1. monoclinic KP2BiS6 (space group No. 4), neutral P vacancy (site 2 of 2), 40-atom supercell: HSE06 mean outward shift of the defect site's first shell of neighbours -0.388 Å, largest shift of a host atom 1.583 Å
2. orthorhombic In2AlAs3 (space group No. 36): HSE06 calculated band gap 1.2 eV
3. Rb2YScS4 (space group P-3m1): HISS calculated smallest direct gap 4.234 eV
4. monoclinic BaAs2P (space group No. 12), (001) slab, 4.5-Å-thick slab: r2SCAN ionization potential 2.4 eV
5. Zr2PtGa3 (space group P63/mmc), neutral Ga vacancy, 36-atom cell, from the pure elements: PBEsol defect formation energy 2.2 eV
6. tetragonal InPd2BaGe (space group No. 129): r²SCAN+D3(BJ)-ATM energy of formation -0.7 eV per atom
7. Sr2Pb (space group Pnma), (001) surface, 20.2 Å film: HISS+SOC (remark: doubtful: the k-points may have missed a band edge, or a crossing of bands) ionization potential 2.6 eV
8. SmPtSi (space group I41md), (110) surface, 5.9 Å film: PBEsol density of states within about 0.2 eV of the Fermi level 3.551 states/eV per atom, spin polarisation near the Fermi level 84.78 %, largest spin moment on one atom 5.644 μB
9. monoclinic AuZrGe2 (space group No. 12), Au-site Ga, substituted fraction x = 1/8: PBEsol density of states within about 0.4 eV of the Fermi level 0.397 states/eV per atom
10. SrRhGa3 (space group I4mm): PBEsol lowest optical phonon at the zone centre (negative if imaginary) 82.37 cm⁻¹
11. orthorhombic Cu3ZrHf (space group No. 63), (010) slab, 12.6-Å-thick slab: r2SCAN mean distance to the nearest neighbour 2.561 Å, distance between the film's outermost nuclei 10.30 Å, shortest distance between two atoms 2.414 Å
12. monoclinic ordered Mg0.5Hg0.5Se (space group No. 8): HSE06 calculated band gap 1.5 eV
13. tetragonal Y2Ba2Ge2O (space group No. 139): HSE06 calculated band gap 0.0 eV
14. trigonal Bi2Sn2Cu3Au (space group No. 156), neutral Au antisite on the Cu site (next to 1 Au, 1 Cu and 6 Sn), 32-atom supercell: HSE06 density of states within about 0.4 eV of the Fermi level 0.362 states/eV per atom
15. orthorhombic TiWNb2O8 (space group No. 65), (010) slab, 6.9-Å-thick slab: HSE06 calculated band gap 0.0 eV
16. rhombohedral Ti3Al4C6 (space group No. 166), Ti-site Zr (site 2 of 2), substituted fraction x = 1/12: MACE-MPA-0 (machine-learned potential) substitution energy -0.2 eV